[r²SCAN + spin-orbit coupling] orthorhombic Cs2LiVS4 (space group Fddd): intrinsic Seebeck coefficient at 900 K = -172 μV K⁻¹
[r²SCAN + spin-orbit coupling] tetragonal BaMg2Sn2 (space group P4/nmm), free holes (remark: The undoped crystal's own electrons and holes change the coefficient by 10 μV/K or more up to 10²¹ per cm³ at 300 K, up to 10²¹ at 600 K and up to 10²¹ at 900 K, and the second set's often at heavier doping and lower temperature too. Those values, of which some even have their sign reversed, hang on the overlap, and on giving electrons and holes the same relaxation time. r2SCAN can close a real gap. HSE06 gives these bands no gap): maximum PF/τ at 600 K = 0.11 ×10¹⁰ W/(m K² s)
[DFT-r2SCAN] Au2F5 (space group C2/c): Vzz(Au) = -17.2 ×10²¹ V/m², ηQ(Au) = 0.74, absolute value of eQV_zz/h at the gold nucleus = 228 MHz, highest pure quadrupole resonance frequency of gold = 124 MHz
[r²SCAN with HSE06 band edges] zinc selenide, interstitial Ti atom (Ti_{i}) (remark: further charges may be stable): (4+/3+) transition level above the valence band = 0.16 eV, (4+/3+) transition level below the conduction band = 2.25 eV, (3+/2+) triple donor level above the valence band = 0.24 eV, (3+/2+) triple donor level below the conduction band = 2.18 eV
[r²SCAN + spin-orbit coupling] Ba3SrSn2 (space group Ibam), electrons (remark: The undoped crystal's own electrons and holes change the coefficient by 10 μV/K or more up to 10¹⁸ per cm³ at 300 K, up to 10¹⁹ at 600 K and up to 10²⁰ at 900 K, and the second set's often at heavier doping and lower temperature too. Those values, of which some even have their sign reversed, hang on the gap, and on giving electrons and holes the same relaxation time. r2SCAN usually makes a gap too narrow): thermoelectric power at 900 K and a carrier density of 1e+18 cm⁻³ = 5 μV K⁻¹, thermoelectric power at 900 K and a carrier density of 1e+19 cm⁻³ = -39 μV K⁻¹, thermoelectric power at 900 K and a carrier density of 1e+21 cm⁻³ = -137 μV K⁻¹
[r²SCAN+rVV10 with HSE06 band edges] chalcopyrite MgGeSb2, Mn replacing Mg (MnMg), optimal growth conditions for forming the defect: formation energy ΔEf with the Fermi level at the center of the bandgap = 0.40 eV
[r²SCAN+rVV10] P-43m Cu3TaSe4(100)/F-43m BeSe(100) interface: work of interfacial separation = 0.41 J m-2
[DFT-r2SCAN] tetragonal Fe2IrPt9 (space group P4/mmm), 193Ir Mössbauer spectroscopy: electric quadrupole splitting at the iridium nucleus = 0.75 mm/s, Vzz(Ir) = 4.87 ×10²¹ V/m², ηQ(Ir) = 0.01